Computed values

1. orthorhombic TiHgRb2S4 (Fddd): r2SCAN+rVV10 shifted to the HSE06 gap direct optical absorption onset E_onset at 1 μm⁻¹ 3.07 eV, calculated excess of the optical onset over the energy gap 0.04 eV, direct optical absorption onset E_onset at 10 μm⁻¹ 3.60 eV, optical absorption coefficient for vertical transitions at a wavelength of 589 nm 0.00 per μm, ideal solar cell efficiency for a 0.5 μm thick absorber with direct absorption only 3.6 %
2. monoclinic HgBi2O4 (C2/m): r2SCAN+rVV10 shifted to the HSE06 gap direct optical absorption onset E_onset at 1 μm⁻¹ 3.41 eV, calculated excess of the optical onset over the energy gap 0.36 eV, direct optical absorption onset E_onset at 10 μm⁻¹ 3.66 eV, optical absorption coefficient for vertical transitions at a wavelength of 589 nm 0.00 per μm, ideal solar cell efficiency for a 0.5 μm thick absorber with direct absorption only 1.5 %
3. Ag3SbF8 (C222): r2SCAN+rVV10 shifted to the HSE06 gap direct optical absorption onset E_onset at 1 μm⁻¹ 3.33 eV, calculated excess of the optical onset over the energy gap 0.37 eV, direct optical absorption onset E_onset at 10 μm⁻¹ 5.21 eV, optical absorption coefficient for vertical transitions at a wavelength of 589 nm 0.00 per μm, ideal solar cell efficiency for a 0.5 μm thick absorber with direct absorption only 2.9 %
4. triclinic C20H25NO5 (P1): r2SCAN+rVV10 shifted to the HSE06 gap direct optical absorption onset E_onset at 1 μm⁻¹ 4.87 eV, calculated excess of the optical onset over the energy gap 0.03 eV, direct optical absorption onset E_onset at 10 μm⁻¹ 4.88 eV, optical absorption coefficient for vertical transitions at a wavelength of 589 nm 0.00 per μm, ideal solar cell efficiency for a 0.5 μm thick absorber with direct absorption only 0.0 %
5. C24H34N4O6 (P-1): r2SCAN+rVV10 shifted to the HSE06 gap direct optical absorption onset E_onset at 1 μm⁻¹ 4.38 eV, calculated excess of the optical onset over the energy gap 0.01 eV, direct optical absorption onset E_onset at 10 μm⁻¹ 4.50 eV, optical absorption coefficient for vertical transitions at a wavelength of 589 nm 0.00 per μm, ideal solar cell efficiency for a 0.5 μm thick absorber with direct absorption only 0.0 %
6. monoclinic CsCeC2O6 (C2/c): r2SCAN+U shifted to the HSE06 gap direct optical absorption onset E_onset at 1 μm⁻¹ 5.63 eV, calculated excess of the optical onset over the energy gap 1.19 eV, direct optical absorption onset E_onset at 10 μm⁻¹ 7.58 eV, optical absorption coefficient for vertical transitions at a wavelength of 589 nm 0.00 per μm, ideal solar cell efficiency for a 0.5 μm thick absorber with direct absorption only 0.0 %
7. AgPdTi2F11 (C2/m): r2SCAN shifted to the HSE06 gap direct optical absorption onset E_onset at 1 μm⁻¹ 2.89 eV, calculated excess of the optical onset over the energy gap 0.01 eV, direct optical absorption onset E_onset at 10 μm⁻¹ 4.21 eV, optical absorption coefficient for vertical transitions at a wavelength of 589 nm 0.00 per μm, ideal solar cell efficiency for a 0.5 μm thick absorber with direct absorption only 4.4 %
8. FrNa2BS3 (Pmmn): r2SCAN+rVV10 shifted to the HSE06 gap direct optical absorption onset E_onset at 1 μm⁻¹ 4.27 eV, calculated excess of the optical onset over the energy gap 0.82 eV, direct optical absorption onset E_onset at 10 μm⁻¹ 4.51 eV, optical absorption coefficient for vertical transitions at a wavelength of 589 nm 0.00 per μm, ideal solar cell efficiency for a 0.5 μm thick absorber with direct absorption only 0.2 %
9. monoclinic NpCdBa2O6 (P2_1/c): r2SCAN shifted to the HSE06 gap direct optical absorption onset E_onset at 1 μm⁻¹ 4.21 eV, calculated excess of the optical onset over the energy gap 0.53 eV, direct optical absorption onset E_onset at 10 μm⁻¹ 4.72 eV, optical absorption coefficient for vertical transitions at a wavelength of 589 nm 0.00 per μm, ideal solar cell efficiency for a 0.5 μm thick absorber with direct absorption only 0.0 %
10. CsAuAl2Br8 (R-3): r2SCAN+rVV10 shifted to the HSE06 gap direct optical absorption onset E_onset at 1 μm⁻¹ 3.72 eV, calculated excess of the optical onset over the energy gap 0.43 eV, direct optical absorption onset E_onset at 10 μm⁻¹ 4.94 eV, optical absorption coefficient for vertical transitions at a wavelength of 589 nm 0.00 per μm, ideal solar cell efficiency for a 0.5 μm thick absorber with direct absorption only 0.4 %
11. monoclinic CdKPS4 (P2_1/m): r2SCAN+rVV10 shifted to the HSE06 gap direct optical absorption onset E_onset at 1 μm⁻¹ 3.24 eV, calculated excess of the optical onset over the energy gap 0.14 eV, direct optical absorption onset E_onset at 10 μm⁻¹ 4.05 eV, optical absorption coefficient for vertical transitions at a wavelength of 589 nm 0.00 per μm, ideal solar cell efficiency for a 0.5 μm thick absorber with direct absorption only 2.2 %
12. AlAsO4 (Cmcm): r2SCAN shifted to the HSE06 gap direct optical absorption onset E_onset at 1 μm⁻¹ 5.28 eV, calculated excess of the optical onset over the energy gap 0.19 eV, direct optical absorption onset E_onset at 10 μm⁻¹ 6.56 eV, optical absorption coefficient for vertical transitions at a wavelength of 589 nm 0.00 per μm, ideal solar cell efficiency for a 0.5 μm thick absorber with direct absorption only 0.0 %
13. La3BiMn8O20 (Pm): r2SCAN+U shifted to the HSE06 gap direct optical absorption onset E_onset at 1 μm⁻¹ 2.97 eV, calculated excess of the optical onset over the energy gap 0.13 eV, direct optical absorption onset E_onset at 10 μm⁻¹ 3.50 eV, optical absorption coefficient for vertical transitions at a wavelength of 589 nm 0.00 per μm, ideal solar cell efficiency for a 0.5 μm thick absorber with direct absorption only 4.7 %
14. tetragonal CuFeN6OC5 (I4mm): r2SCAN shifted to the HSE06 gap direct optical absorption onset E_onset at 1 μm⁻¹ 4.26 eV, calculated excess of the optical onset over the energy gap 0.33 eV, direct optical absorption onset E_onset at 10 μm⁻¹ 5.05 eV, optical absorption coefficient for vertical transitions at a wavelength of 589 nm 0.00 per μm, ideal solar cell efficiency for a 0.5 μm thick absorber with direct absorption only 0.0 %
15. rhombohedral LaAsO3 (R-3m): r2SCAN+rVV10 shifted to the HSE06 gap direct optical absorption onset E_onset at 1 μm⁻¹ 5.43 eV, calculated excess of the optical onset over the energy gap 0.16 eV, direct optical absorption onset E_onset at 10 μm⁻¹ 5.52 eV, optical absorption coefficient for vertical transitions at a wavelength of 589 nm 0.00 per μm, ideal solar cell efficiency for a 0.5 μm thick absorber with direct absorption only 0.0 %
16. monoclinic CrInF6 (C2/m): r2SCAN+U+rVV10 shifted to the HSE06 gap direct optical absorption onset E_onset at 1 μm⁻¹ 5.74 eV, calculated excess of the optical onset over the energy gap 0.46 eV, direct optical absorption onset E_onset at 10 μm⁻¹ 7.94 eV, optical absorption coefficient for vertical transitions at a wavelength of 589 nm 0.00 per μm, ideal solar cell efficiency for a 0.5 μm thick absorber with direct absorption only 0.0 %
17. BaMn3(P2O7)2 (P21/c): r2SCAN+U shifted to the HSE06 gap direct optical absorption onset E_onset at 1 μm⁻¹ 6.25 eV, calculated excess of the optical onset over the energy gap 1.03 eV, direct optical absorption onset E_onset at 10 μm⁻¹ 7.76 eV, optical absorption coefficient for vertical transitions at a wavelength of 589 nm 0.00 per μm, ideal solar cell efficiency for a 0.5 μm thick absorber with direct absorption only 0.0 %
18. hexagonal BaSi4O9 (P-6c2): r2SCAN shifted to the HSE06 gap direct optical absorption onset E_onset at 1 μm⁻¹ 7.61 eV, calculated excess of the optical onset over the energy gap 1.42 eV, direct optical absorption onset E_onset at 10 μm⁻¹ 8.72 eV, optical absorption coefficient for vertical transitions at a wavelength of 589 nm 0.00 per μm, ideal solar cell efficiency for a 0.5 μm thick absorber with direct absorption only 0.0 %
19. orthorhombic CrLiKO4 (Pna2_1): r2SCAN shifted to the HSE06 gap direct optical absorption onset E_onset at 1 μm⁻¹ 4.34 eV, calculated excess of the optical onset over the energy gap 0.05 eV, direct optical absorption onset E_onset at 10 μm⁻¹ 4.54 eV, optical absorption coefficient for vertical transitions at a wavelength of 589 nm 0.00 per μm, ideal solar cell efficiency for a 0.5 μm thick absorber with direct absorption only 0.0 %
20. trigonal KCsSiF6 (P312): r2SCAN shifted to the HSE06 gap direct optical absorption onset E_onset at 1 μm⁻¹ 9.18 eV, calculated excess of the optical onset over the energy gap 0.75 eV, direct optical absorption onset E_onset at 10 μm⁻¹ 11.15 eV, optical absorption coefficient for vertical transitions at a wavelength of 589 nm 0.00 per μm, ideal solar cell efficiency for a 0.5 μm thick absorber with direct absorption only 0.0 %
21. monoclinic Rb2SbB3O8 (P2_1/c): r2SCAN shifted to the HSE06 gap direct optical absorption onset E_onset at 1 μm⁻¹ 5.99 eV, calculated excess of the optical onset over the energy gap 0.32 eV, direct optical absorption onset E_onset at 10 μm⁻¹ 6.60 eV, optical absorption coefficient for vertical transitions at a wavelength of 589 nm 0.00 per μm, ideal solar cell efficiency for a 0.5 μm thick absorber with direct absorption only 0.0 %
22. monoclinic VMgRbCl6 (C2): r2SCAN+U+rVV10 shifted to the HSE06 gap direct optical absorption onset E_onset at 1 μm⁻¹ 3.09 eV, calculated excess of the optical onset over the energy gap 0.08 eV, direct optical absorption onset E_onset at 10 μm⁻¹ 4.61 eV, optical absorption coefficient for vertical transitions at a wavelength of 589 nm 0.00 per μm, ideal solar cell efficiency for a 0.5 μm thick absorber with direct absorption only 1.3 %
23. triclinic Co5ZnBa6Si6O24 (P1): r2SCAN+U shifted to the HSE06 gap direct optical absorption onset E_onset at 1 μm⁻¹ 4.70 eV, calculated excess of the optical onset over the energy gap 0.27 eV, direct optical absorption onset E_onset at 10 μm⁻¹ 6.18 eV, optical absorption coefficient for vertical transitions at a wavelength of 589 nm 0.00 per μm, ideal solar cell efficiency for a 0.5 μm thick absorber with direct absorption only 0.0 %
24. Cs2PbICl3 (I4mm): r2SCAN+rVV10 shifted to the HSE06 gap direct optical absorption onset E_onset at 1 μm⁻¹ 3.26 eV, calculated excess of the optical onset over the energy gap 0.01 eV, direct optical absorption onset E_onset at 10 μm⁻¹ 4.29 eV, optical absorption coefficient for vertical transitions at a wavelength of 589 nm 0.00 per μm, ideal solar cell efficiency for a 0.5 μm thick absorber with direct absorption only 2.5 %